[r2SCAN+rVV10] (Mg, Zr)-codoped w-AlN with Mg on 8.33% and Zr on 8.33% of cation sites, (0001) film at +2% biaxial strain, one quasi-random Al40Mg4Zr4N48 cell, uniform polarization reversal through the layered hexagonal structure: cell volume per cation at the saddle point = 19.91 Å^3, c/a (TS) = 1.355, computed E_gap (at the transition state) = 2.02 eV
[r2SCAN+rVV10] tetragonal HfO₂:Mg,Nb (P42/nmc, 3.12% Mg and 6.25% Nb relative to all cations), stress-free, one quasi-random Hf29Nb2MgO64 cell: V/N_cation = 32.95 Å^3